Computed values

Crystal & Symmetry & Case & Method & Remark & Result \\
\hline
Pb2CGe & R3m & (11-20) surface, 8.1 Å film & r²SCAN & doubtful: the gap is so narrow that the bands may be crossed or inverted & calculated smallest direct gap 0.232 eV \\
Nb6FeSn2 & P31m & Ge substituting for Sn, 1 in 6 & PBEsol & - & substitution energy -0.99 eV \\